Simulation summary

| compound | case | functional | remark | Δφ_Bn, doped minus clean interface [eV] |
|---|---|---|---|---|
| In_Si at the C49-TiSi2(010)/Si(001) interface | sheet concentration of 1.69×10¹⁴ atoms/cm² | r²SCAN | a nearly equal site gives another shift; an idealized interface; this method failed its lab check | 0.16 |